Co4Ir2Ni3 (C2/m) / r2SCAN meta-GGA / calculated density 12.57 g/cm^3 / average nearest-neighbor distance 2.519 Å / cell length a 4.405 Å / b-axis lattice constant 7.639 Å / unit-cell edge length c 6.252 Å / conventional-cell β 90.52 °
Y3GaN (Pm-3m) / HSE06 hybrid DFT / volume per atom 21.2 Å³/atom
HfNbSe3Te (P3m1) / rVV10 / lowest ω_opt(Γ) (< 0 if imaginary) 24.21 cm-1
TaNi4Al5 (P4/mmm) / DFT (PBEsol) / incompressibility 172 GPa
AlAsGeSe (P3m1) / rSCAN / harmonic average of the effective mass of holes over crystal directions 0.382 mₑ
Au2CdGeS3Te (Cm) / vdW-DF-C09 / computed E_gap 0.00 eV
MgPtAl5 (P4/mmm) / HSE06 hybrid DFT / computed E_gap 0.00 eV
Ba-I, -1.5% biaxial strain in the (001) plane / DFT (PBEsol) / ρλ perpendicular to the c-axis 23.06 10⁻¹⁶ Ω m² / ρ0 × λ (∥ c) 21.72 10⁻¹⁶ Ω m² / energy relative to the unstrained structure 0.862 meV/atom / direction-averaged in-plane stress σip (positive for tension) -0.166 GPa